HfNbS4, 2D sheet / PBEsol (remark: doubtful: it includes the strain energy of another functional's geometry) / ΔE_mix vs. isostructural 2D HfS2 and 2D NbS2 50.18 meV atom⁻¹